Relaxed structures from a DFT study of the recoil ejection of Hf from the surface of initially bare monoclinic HfO2(-111), then modified (O replaced by 2 F: 3.1 per nm²)

They can include metastable forms, forms that only their symmetry keeps from distorting, and reference structures, such as a clean host or a free molecule. Many lattices were held, and may come from another functional. Learned potentials proposed many of the starting structures, and made any amorphous part.

A slab (8 F, 36 Hf and 68 O atoms), relaxed in r2SCAN with the first 36 atoms held:
112
Lattice="11.8704 0 0 -4.9449 11.0328 0 0 0 23.6" pbc="T T F"
O 7.925 3.174 2
O 2.319 6.852 2
O -3.286 10.529 2
O 10.59 0.415 2.448
O 4.985 4.093 2.448
O -0.62 7.771 2.448
O 4.385 0.5 2.553
O -1.22 4.177 2.553
O 5.045 7.855 2.553
O 8.164 0.628 2.949
Hf 9.442 2.306 2.904
O 2.559 4.306 2.949
Hf 3.837 5.984 2.904
O -3.046 7.983 2.949
Hf -1.768 9.662 2.904
O 1.771 1.988 3.135
O 8.036 5.665 3.135
O 2.431 9.343 3.135
Hf 3.791 2.556 3.16
Hf -1.815 6.234 3.16
Hf 4.451 9.911 3.16
Hf 6.25 0.095 3.445
Hf 0.579 0.316 3.425
Hf 0.645 3.773 3.445
Hf 6.844 3.994 3.425
Hf 6.91 7.45 3.445
Hf 1.239 7.671 3.425
O 5.826 2.099 3.943
O 0.221 5.776 3.943
O 6.486 9.454 3.943
O -0.571 2.208 4.154
O 5.695 5.886 4.154
O 0.089 9.564 4.154
O 8.513 3.061 4.492
O 2.908 6.738 4.492
O -2.697 10.416 4.492
O 3.741 2.903 5.126
O -1.868 6.595 5.108
O 4.389 10.263 5.135
O 6.66 0.176 5.514
O 1.038 3.831 5.483
O 7.294 7.534 5.493
O 0.233 0.283 5.734
O 6.5 3.941 5.73
O 0.9 7.649 5.73
Hf 5.496 2.02 6.026
Hf -0.102 5.701 6.014
Hf 6.13 9.389 6.055
O 4.22 0.432 6.16
O -1.387 4.107 6.159
Hf 5.973 5.932 6.247
O 4.868 7.768 6.181
Hf -0.289 2.261 6.281
Hf 0.375 9.631 6.292
Hf 8.546 3.512 6.451
Hf 2.917 7.17 6.479
Hf -2.678 10.877 6.456
O 9.654 1.679 6.559
O 4.058 5.344 6.563
O -1.549 9.044 6.556
Hf 2.759 3.795 6.742
Hf -2.837 7.484 6.711
Hf 8.421 0.083 6.802
O 8.047 5.514 7.011
O 1.782 1.835 7.064
O 2.429 9.178 7.103
O 1.622 5.593 7.214
O 7.244 1.924 7.315
O -3.961 9.299 7.267
O 4.499 2.867 7.605
O -1.129 6.546 7.563
O 5.12 10.166 7.628
O -0.174 2.824 8.272
O 6.082 6.45 8.255
O 0.43 10.172 8.314
O 8.899 3.636 8.538
O -2.296 10.957 8.535
O 3.26 7.177 8.587
O -3.177 7.377 8.806
O 2.446 3.724 8.854
O 8.036 0.007 8.97
Hf 7.798 5.42 9.129
Hf 1.475 1.719 9.175
Hf 2.146 9.082 9.192
O 0.24 0.125 9.343
Hf 7.585 2.035 9.408
O 6.511 3.837 9.397
O 0.889 7.505 9.374
Hf -3.525 9.4 9.425
F 9.86 1.525 9.472
Hf 4.513 3.253 9.54
Hf 2.03 5.686 9.514
Hf -1.083 6.913 9.493
O 0.059 5.103 9.747
Hf 5.23 10.448 9.748
Hf -1.293 3.589 9.79
Hf 5.02 7.115 9.771
O 5.731 1.486 9.939
O 6.454 8.754 9.905
O -1.475 8.862 9.94
Hf -0.689 10.849 9.853
O 4.145 5.246 10.064
O 3.283 1.724 10.186
O -2.336 5.406 10.226
O 3.929 8.862 10.205
F 0.264 2.545 10.746
F 6.683 6.212 10.734
F 0.999 9.914 10.771
F 8.675 2.889 10.961
F -2.762 10.545 11.006
F 2.048 6.114 11.392
F 10.063 0.003 11.57
